Simulation summary

The (100) surface plane of BaSrCdPBi (space group Cmc21, orthorhombic) (t_film = 9.2 Å) was studied in HSE06, where its ionization energy equals 3.61 eV.

The (001) surface of TaRhP (space group Pnma) (14.3 Å film) was studied in PBEsol, where its density of electronic states g(E) within roughly 0.2 eV on either side of the Fermi level equals 0.715 states/eV per atom.

ordered GdNi4Si0.5Ge0.5 (space group Immm, orthorhombic) was studied in HISS, where its net magnetic moment μ equals 1.55 μ_B/atom.

Within HSE06, Ba2ScTiO6 (space group Fm-3m, cubic) is found to have a density of electronic states g(E) within roughly 0.4 eV on either side of the Fermi level of 0.314 states/eV per atom, a spin polarisation of the electronic states near the Fermi level of -94.12 % and a maximum spin magnetic moment on a single atom of 0.198 μ_B.